Calculated properties

r2SCAN+rVV10 shifted to the HSE06 gap predicts that C6H2N10O10 (space group P21/c) has a direct absorption onset at α = 1 μm⁻¹ of 4.29 eV, a calculated optical absorption onset relative to E_g of 0.49 eV, a direct absorption onset at α = 10 μm⁻¹ of 4.33 eV, an α_dir(589 nm) of 0.00 per μm and an ideal PCE at 0.5 μm absorber thickness (direct transitions only) of 0.0 %.
r2SCAN+rVV10 predicts that C8H6BCl2N (space group P-1) has a 2p-projected electron count per N site in the occupied bands of 3.4, a barycentre of the filled part of the N 2p band referenced to the valence band edge E_v of -6.34 eV, a 3p-projected electron count per Cl site in the occupied bands of 5.1 and a barycentre of the filled part of the Cl 3p band referenced to the valence band edge E_v of -3.18 eV.